Computed values

Q: What does r²SCAN with spin–orbit coupling give for holes in TmMgGa [P-62m] (remark: The undoped crystal's own electrons and holes change the coefficient by 10 μV/K or more up to 10²⁰ per cm³ at 300 K, up to 10²¹ at 600 K and up to 10²¹ at 900 K, and the second set's often at heavier doping and lower temperature too. Those values, of which some even have their sign reversed, hang on the overlap, and on giving electrons and holes the same relaxation time. r2SCAN can close a real gap. In the DFT code and without spin-orbit coupling, HSE06 gives these bands no gap)?
A: The Seebeck coefficient at 300 K and a carrier concentration of 1e+18 cm⁻³ is -18 μV/K, the Seebeck coefficient at 300 K and a carrier concentration of 1e+19 cm⁻³ is -18 μV/K, the Seebeck coefficient at 300 K and a carrier concentration of 1e+20 cm⁻³ is -17 μV/K and the Seebeck coefficient at 300 K and a carrier concentration of 1e+21 cm⁻³ is 20 μV/K.

Q: What does r2SCAN meta-GGA give for CaMgIn4S8 [R3m] (at 300 K)?
A: The median phonon MFP for thermal transport is 43 nm, the v$_{median}$ of heat-carrying phonons is 2.4 km s⁻¹ and the median heat-carrier lifetime is 18 ps.

Q: What does r2SCAN meta-GGA give for Ac3Au2 [Pnma]?
A: The DOS at the Fermi level (SOC included) is 0.82 per eV per atom.

Q: What does r²SCAN+rVV10 and r²SCAN give for rubidium tetrachloroaurate [C2/c, no. 15]?
A: The Fröhlich coupling constant α for electrons is 8.66 and the effective longitudinal optical phonon frequency is 13 meV.

Task: estimate the r2SCAN meta-GGA result for half-Heusler MgPtSb [F$\bar{4}$3m, no. 216].
Answer: median phonon energy weighted by contribution to the resistivity at 77 K 9.7 meV

Task: estimate the r²SCAN+rVV10 result for BiSeI [Pnma] (at 600 K).
Answer: 3rd-order/2nd-order force ratio in percent for thermal displacements with classical statistics 26, percentage contribution of four-phonon processes to the scattering of heat-carrying phonons 22 and coherence contribution to lattice thermal conductivity in percent 17

Q: What does r2SCAN meta-GGA give for CaB2S4 [Pbcn] (at 300 K)?
A: The median phonon MFP for thermal transport is 3.2 nm, the v$_{median}$ of heat-carrying phonons is 2.5 km s⁻¹ and the median heat-carrier lifetime is 1.1 ps.

Q: What does HSE06 with spin–orbit coupling give for holes in the valence band of SrYCuTe2S [Cmcm, no. 63]?
A: The Seebeck coefficient at 900 K and a carrier concentration of 1e+18 cm⁻³ is 602 μV/K, the Seebeck coefficient at 900 K and a carrier concentration of 1e+19 cm⁻³ is 414 μV/K, the Seebeck coefficient at 900 K and a carrier concentration of 1e+20 cm⁻³ is 226 μV/K and the Seebeck coefficient at 900 K and a carrier concentration of 1e+21 cm⁻³ is 76 μV/K.

Q: What does r²SCAN+rVV10 give for Mo2TeSeS2 [P3m1] (at 600 K)?
A: The 3rd-order/2nd-order force ratio in percent for thermal displacements with classical statistics is 18, the percentage contribution of four-phonon processes to the scattering of heat-carrying phonons is 5 and the coherence contribution to lattice thermal conductivity in percent is 0.00.

Task: estimate the r²SCAN with spin–orbit coupling result for zirconium pentatelluride [Cm, no. 8] (remark: The undoped crystal's own electrons and holes change the coefficient by 10 μV/K or more up to 10¹⁸ per cm³ at 300 K, up to 10¹⁹ at 600 K and up to 10²⁰ at 900 K, and the second set's often at heavier doping and lower temperature too. Those values hang on the gap, and on giving electrons and holes the same relaxation time. r2SCAN usually makes a gap too narrow. HSE06 gives these bands a gap of 0.29 eV).
Answer: undoped σ/τ along the least conducting axis at 300 K 0.0083 ×10¹⁸ per Ω m s, undoped σ/τ along the least conducting axis at 600 K 0.14 ×10¹⁸ per Ω m s and undoped σ/τ along the least conducting axis at 900 K 0.46 ×10¹⁸ per Ω m s

Task: estimate the HSE06 with spin–orbit coupling result for electrons in Ca6SnO8 [Fm-3m].
Answer: peak relaxation-time-normalized power factor at 300 K 2.7 ×10¹⁰ W/(m K² s), peak relaxation-time-normalized power factor at 600 K 7.4 ×10¹⁰ W/(m K² s) and peak relaxation-time-normalized power factor at 900 K 13 ×10¹⁰ W/(m K² s)

Q: What does r²SCAN with spin–orbit coupling give for vanadium diarsenide [C2/m, no. 12] (remark: The undoped crystal's own electrons and holes change the coefficient by 10 μV/K or more up to 10²¹ per cm³ at 300 K, up to 10²¹ at 600 K and up to 10²¹ at 900 K, and the second set's often at heavier doping and lower temperature too. Those values, of which some even have their sign reversed, hang on the overlap, and on giving electrons and holes the same relaxation time. r2SCAN can close a real gap. HSE06 gives these bands no gap)?
A: The n$_i$ at 300 K is 2.4e+20 per cm³, the n$_i$ at 600 K is 3.6e+20 per cm³ and the n$_i$ at 900 K is 5.4e+20 per cm³.

Q: What does r²SCAN+U give for SrV$_2$O$_5$ [Pmmn, no. 59] (at T = 600 K)?
A: The median phonon MFP for thermal transport is 10 nm, the v$_{median}$ of heat-carrying phonons is 2.9 km s⁻¹ and the median heat-carrier lifetime is 3.6 ps.

Q: What does r2SCAN meta-GGA give for KGd(SeO4)2 [P-3m1] (remark: has imaginary modes; without LO-TO splitting)?
A: The highest-frequency Γ mode without LO–TO splitting is 976 cm⁻¹.

Q: What does r²SCAN+rVV10 give for α-vanadium pentoxide (at T = 300 K)?
A: The 3rd-order/2nd-order force ratio in percent for thermal displacements with classical statistics is 15, the percentage contribution of four-phonon processes to the scattering of heat-carrying phonons is 12 and the coherence contribution to lattice thermal conductivity in percent is 6.

Q: What does r²SCAN+rVV10 give for Mg$_2$Al$_2$Se$_3$S$_2$ [P$\bar{3}$m1, no. 164] (at T = 300 K)?
A: The 3rd-order/2nd-order force ratio in percent for thermal displacements with classical statistics is 19, the percentage contribution of four-phonon processes to the scattering of heat-carrying phonons is 6 and the coherence contribution to lattice thermal conductivity in percent is 2.